Within DFT (PBEsol), Al5Co4Mo (P4/mmm, #123) (biaxial ε∥ = -2%, (100) plane) is found to have a volume of 11.8 Å3/atom.

Within DFT (PBEsol), Cu3Cr4LuO12 (Im-3, #204) is found to have a bulk modulus of 243 GPa.